Calculated properties

According to r²SCAN+rVV10, an orthorhombic (Pca2_1) Hf0.5Zr0.5O2(001) ferroelectric capacitor with W(110) electrodes at zero bias (8 cation planes thick, ordered alloy, bcc W strained to fit the film, abrupt single-domain model, polarization counted from cubic fluorite, with Ti in place of all the outermost cations at its top interface, polarized away from the top interface) (remark: not checked against measurements) has a Δ(E_CBM − EF) at the top interface relative to the stoichiometric termination of 0.24 eV.